{"compound": "HfZr4TiN6 (hafnium zirconium titanium nitride)", "space_group": "P3m1", "system": "neutral N vacancy (site 6 of 6), calculated in a cell of 36 atoms", "method": "r2SCAN+SOC", "average DOS within approximately ±0.4 eV of the Fermi level [states/eV per atom]": 0.347}
{"compound": "SrIr4Ga2Ge4 (strontium iridium gallium germanide)", "system": "(001)-cut slab, approximately 9 Å thick, indexed in the ordered unit cell, with Sn on the outermost Ge sites", "method": "PBEsol", "nearest-neighbor distance averaged over all atoms [Å]": 2.515, "thickness between the outermost atoms [Å]": 8.586, "nearest-neighbour separation between a substitutional atom and the host film [Å]": 2.733}
{"compound": "intermetallic CaMgCu", "space_group": "P21/c", "system": "Li-on-Mg substitution, substituted fraction x = 1/8", "method": "optB88-vdW", "remark": "doubtful: it includes the strain energy of another functional's geometry", "substitution energy E_sub [eV]": 0.17}
{"compound": "InGaAlAs3 (indium gallium aluminum arsenide)", "space_group": "P3m1", "system": "(11-20) slab, d_slab = 10.3 Å", "method": "r²SCAN", "E_vac − E_CBM [eV]": 4.11}
{"compound": "IrAsTe", "space_group": "Pca21", "method": "HISS+SOC", "computed energy gap [eV]": 1.60}
{"compound": "Sr2TaTiNi2As4", "space_group": "C222", "method": "SCAN+rVV10", "average DOS within approximately ±0.4 eV of the Fermi level [states/eV per atom]": 0.569, "mixing energy relative to SrTaNiAs2 and SrTiNiAs2 in the I-4m2 structure [meV/atom]": -4.060}
{"compound": "CaZnPH", "space_group": "P63mc", "system": "(11-20) surface, 6.0 Å film", "method": "HSE06", "computed energy gap [eV]": 1.92}
{"compound": "ordered Ga0.4Al0.6", "space_group": "R-3m", "system": "(10-11) slab, d_slab = 7.5 Å", "method": "PET-OMat-S (machine-learned potential)", "E_surf [J/m2]": 0.61}
{"compound": "intermetallic ScRhPtSn", "space_group": "I-4m2", "system": "(100) slab, d_slab = 4.2 Å", "method": "HSE06", "average DOS within approximately ±0.2 eV of the Fermi level [states/eV per atom]": 0.341}
{"compound": "PdTeI", "space_group": "P42/mmc", "system": "Br-on-Te substitution, substituted fraction x = 1/8", "method": "WC", "average DOS within approximately ±0.4 eV of the Fermi level [states/eV per atom]": 0.486}
{"compound": "Ga6PNAs3Sb", "space_group": "Pm", "method": "TASK", "computed energy gap [eV]": 0.00}
{"compound": "MnAl", "space_group": "Pm-3m", "system": "(110) surface, 18.5 Å film", "method": "PBEsol", "average DOS within approximately ±0.2 eV of the Fermi level [states/eV per atom]": 0.898, "spin polarization around the Fermi energy [%]": -65.87, "maximum local spin moment [μB]": 2.624}
{"compound": "Ca3Al2O6 (calcium aluminum oxide)", "space_group": "I4/mmm", "system": "(101) slab, d_slab = 10.8 Å", "method": "r²SCAN", "E_vac − E_CBM [eV]": 1.73}
{"compound": "SrPtCuGa2", "space_group": "Cmme", "system": "Al substituting for Ga (5-fold site), 1 in 12", "method": "PET-OMat-S (machine-learned potential)", "substitution energy E_sub [eV]": 0.08}
{"compound": "CaPd3S4", "space_group": "Pm-3n", "system": "neutral Ca vacancy, 32-atom cell, from the pure elements", "method": "LDA", "remark": "doubtful: it includes the strain energy of another functional's geometry", "E_f [eV]": 6.69}
{"compound": "intermetallic LaPd3In2", "space_group": "P63/mmc", "system": "neutral In vacancy, calculated in a cell of 36 atoms", "method": "MS-B86bl", "average DOS within approximately ±0.4 eV of the Fermi level [states/eV per atom]": 0.538}
{"compound": "IrGe (iridium germanide)", "space_group": "Pnma", "method": "PBEsol", "average DOS within approximately ±0.2 eV of the Fermi level [states/eV per atom]": 0.579}
{"compound": "BaCu2Ge (barium copper germanide)", "space_group": "C2/m", "method": "MS1", "average DOS within approximately ±0.4 eV of the Fermi level [states/eV per atom]": 0.400}
{"compound": "La3NOS2", "space_group": "C2/m", "system": "(110) surface, 7.8 Å film", "method": "MACE-MPA-0 (machine-learned potential)", "E_surf [J/m2]": 0.99}
{"compound": "cinnabar-type HgTe", "method": "r²SCAN", "a [Å]": 4.685, "c lattice constant [Å]": 10.41}
{"compound": "K2AgAuTe2 (potassium silver gold telluride)", "space_group": "P-6m2", "system": "(11-20) slab, d_slab = 7.0 Å", "method": "r²SCAN", "nearest-neighbor distance averaged over all atoms [Å]": 2.890, "separation of the film's two opposite outermost atomic planes [Å]": 5.181, "minimum distance between any two atoms [Å]": 2.613}
{"compound": "SrBiNO5", "space_group": "P1", "system": "neutral O vacancy (site 6 of 6), 32-atom cell, from the pure elements", "method": "PBEsol", "E_f [eV]": 1.48}
{"compound": "Ta2Co2Al", "space_group": "P4/mbm", "system": "(100) surface, 13.6 Å film", "method": "PBEsol", "electron work function [eV]": 4.27}
{"compound": "Pb4SnSeTe4", "space_group": "I4mm", "system": "(110) slab, d_slab = 12.7 Å", "method": "vdW-DF3-opt1", "remark": "doubtful: it includes the strain energy of another functional's geometry", "E_surf [J/m2]": 0.26}